titanium dioxide [C2/m], treated as non-magnetic
functional: r²SCAN+U+rVV10
energy of formation: -3.26 eV/atom
expt.: TiO2 (rutile, P42/mnm): formation enthalpy = -225 kcal/mol (298 K)

CdCoCuGd6 [Immm]
functional: r2SCAN meta-GGA
energy of formation: -0.14 eV/atom

FO5TlZr2 [Cm]
functional: r²SCANh
energy of formation: -2.90 eV/atom

pyrite-type rhodium diselenide
functional: DFT (PBE)
energy of formation: -0.40 eV/atom

CsNa4AuSn4 [I-4]
functional: r2SCAN meta-GGA
energy of formation: -0.25 eV/atom

NaBC2O6 [P-4m2]
functional: HSE06 hybrid DFT
energy of formation: -1.67 eV/atom

lithium metagermanate [Cmc21]
functional: r2SCAN meta-GGA
energy of formation: -2.13 eV/atom

CuLi2N [P63/mmc]
functional: r2SCAN meta-GGA
energy of formation: -0.12 eV/atom

Cs2Se9Sn4 [C2]
functional: r²SCAN+rVV10
energy of formation: -0.67 eV/atom

F8H2Mn5 [P42/mnm]
functional: r²SCAN+U
energy of formation: -2.33 eV/atom

NdPb4Sb4 [P-3m1]
functional: r²SCAN+rVV10
energy of formation: -0.32 eV/atom

AuRbTe2 [P4/mbm]
functional: r²SCAN+rVV10
energy of formation: -0.60 eV/atom

Be2F5Rb [P321]
functional: r²SCAN0
energy of formation: -3.52 eV/atom

NaLuTe2 [R-3m]
functional: r²SCAN+rVV10
energy of formation: -1.49 eV/atom

As2CdSr2 [Cmc21]
functional: HSE06 hybrid DFT
energy of formation: -1.07 eV/atom

CdMnO3 [Pnma]
functional: r2SCAN meta-GGA
energy of formation: -1.69 eV/atom

CsO6ReSr2 [P21/m]
functional: r2SCAN meta-GGA
energy of formation: -2.48 eV/atom

LiBiO2 [P4mm]
functional: r²SCAN+rVV10
energy of formation: -1.55 eV/atom

BC5Na [Pm], treated as non-magnetic
functional: r2SCAN meta-GGA
energy of formation: -0.10 eV/atom

CdGd2PbRh4 [P4/mmm]
functional: r2SCAN meta-GGA
energy of formation: -0.58 eV/atom

MgMoO6Ra2 [Fm-3m]
functional: r2SCAN meta-GGA
energy of formation: -2.79 eV/atom

In [I4/mmm]
functional: r2SCAN meta-GGA
energy of formation: 0.00 eV/atom

nickel monoboride [P213]
functional: DFT (PBE)
energy of formation: -0.04 eV/atom
expt.: NiB (orthorhombic, Cmcm): formation enthalpy = -0.24 eV/atom (298 K)

Li2S4W [I-4]
functional: DFT-LDA
energy of formation: -0.81 eV/atom

HeO2Si [R32]
functional: PBE0
energy of formation: -2.19 eV/atom

cadmium pyroborate [P-1]
functional: DFT (PBE)
energy of formation: -1.84 eV/atom

FeGdNi4 [P-6m2]
functional: r2SCAN meta-GGA
energy of formation: -0.21 eV/atom

Ag3CsS2 [P63/mmc]
functional: HSEsol
energy of formation: -0.48 eV/atom

RuTeSe [Pmn21]
functional: r2SCAN meta-GGA
energy of formation: -0.44 eV/atom

AcKPoTe [P-6m2]
functional: r²SCAN+rVV10
energy of formation: -1.58 eV/atom

AuCuF6K2 [I4/mmm]
functional: r2SCAN meta-GGA
energy of formation: -2.08 eV/atom

KMn2Se2 [Fmmm]
functional: r2SCAN meta-GGA
energy of formation: -0.94 eV/atom